With r2SCAN+U, we obtain for Mn2FeTaO6 (R3, no. 146) an E_form of -2.39 eV/atom.

Calculations on Lu2SiO5 (LSO) (C2/c, no. 15) with HSE06 yield an E_form of -3.46 eV/atom.

With r2SCAN+rVV10, we obtain for LiCd2GaTe4 (I-4, no. 82) an E_form of -0.61 eV/atom.

With r2SCAN, we obtain for Ba3ZnTa2O9 (barium zinc tantalate) (P-3m1, no. 164) an E_form of -3.11 eV/atom.

With r2SCAN, we obtain for Pt7In3 (C2/m, no. 12) an E_form of -0.45 eV/atom.

Experiment gives Zn2SiO4 (R-3) a formation enthalpy of -1636.7 kJ/mol (298 K). With r2SCAN, we obtain for zinc silicate-III (Pnma, no. 62) an E_form of -2.25 eV/atom.

Calculations on YCoNi (Imma, no. 74) with r2SCAN yield an E_form of -0.21 eV/atom.

With r2SCAN, we obtain for Ta4VGe3 (I4/mcm, no. 140) an E_form of -0.42 eV/atom.